{"formula": "amorphous HfAl2O5", "case": "reaction Hf-O + HCl → Hf-Cl + H-O of one molecule with one Hf-O bond, at one 2.3 Å bond picked for a low transition state, with the attacked Hf bonded to 7 O, and the leaving O to 2 Al and 1 Hf at angles of 99° and 128° to the bond, in the product", "xc": "r²SCAN+rVV10", "remark": "a learned potential made the glass; other bonds change too; the molecule falls apart with no barrier; the attacked bond doesn't fully break", "r(Hf_attacked–O_leaving) [Å]": 2.43, "Hf–Cl distance (attacked atom to the molecule's Cl) [Å]": 2.55, "internuclear distance r from the transferred H to the Cl of the attacking molecule [Å]": 2.46, "d(O_leaving–H_transferred) [Å]": 0.98}